{"compound": "2H-WTe2", "space_group": "#194", "method": "HSE06", "computed minimum vertical band gap [eV]": 1.350}
{"compound": "GdLaBr6", "system": "two-dimensional structure", "method": "PBE", "E_vac − E_VBM [eV]": 7.62}